First-principles data

At the HSE level, Zr₂GeC MAX phase shows a D(E) averaged from about 0.2 eV below to about 0.2 eV above EF of 0.277 states/eV per atom, a Voigt–Reuss–Hill shear modulus of 101.4 GPa, a Hill Young's modulus EH of 249.4 GPa, an elastic stiffness constant C11 of 280.1 GPa, an elastic stiffness constant C12 of 74.95 GPa and an elastic stiffness constant C13 of 100.1 GPa.
According to HSE, Nb₅W (No. 123) has a D(E) averaged from about 0.2 eV below to about 0.2 eV above EF of 0.962 states/eV per atom.
According to r²SCAN, SrPtCuZn (No. 160) has a D(E) averaged from about 0.2 eV below to about 0.2 eV above EF of 0.332 states/eV per atom, a mean Fermi speed of 6.562 10⁵ m/s, a Voigt–Reuss–Hill shear modulus of 27.62 GPa, a Hill Young's modulus EH of 72.65 GPa, an elastic stiffness constant C11 of 143.0 GPa and an elastic stiffness constant C12 of 67.33 GPa.
According to r²SCAN, RuCo5Cu2 (P-6m2) has a D(E) averaged from about 0.2 eV below to about 0.2 eV above EF of 0.841 states/eV per atom, a spin polarization near the Fermi level of -51.78 % and a largest local magnetic moment (spin contribution) of 1.849 μ_B.
At the SCAN level, ordered ScTe₀.₇₅Se₀.₂₅ (No. 65) (ε_[100] = -1.2%, uniaxial) shows a D(E) averaged from about 0.2 eV below to about 0.2 eV above EF of 0.607 states/eV per atom.
According to GGA-PBEsol, Hf₆CoSe₂ (No. 189) (ε_[1-100] = +2.4%, uniaxial) has a D(E) averaged from about 0.2 eV below to about 0.2 eV above EF of 0.528 states/eV per atom, an E(ε) − E(0) of 5.117 meV atom⁻¹ and a σ_uniaxial (tensile > 0) of 3.811 GPa.
At the LDA (VWN) level, ScZrBi (No. 139) shows a D(E) averaged from about 0.2 eV below to about 0.2 eV above EF of 1.100 states/eV per atom.
At the optB88-vdW level, Ti₂V₂C₃N (No. 166) shows a D(E) averaged from about 0.2 eV below to about 0.2 eV above EF of 0.471 states/eV per atom.